Simulation summary

Compound  Space group  Method  Remark  Result
triclinic Lu₂Mn₃O₆  P1̄  r2SCAN+U  -  volume 13 Å^3/atom
SbPS2  C2/c  r2SCAN+D4  -  D_calc 3.43 g/cc; ΔE vs. competing phases 62 meV/atom
CrSeCl  Pmmn  r2SCAN+rVV10  the magnetic order is undecided  total magnetic moment per atom 1.0 Bohr magnetons per atom
cubic Ba₃Mg₄Ir₄  I4̄3m  r2SCAN  -  theoretical band-gap energy 0.0 eV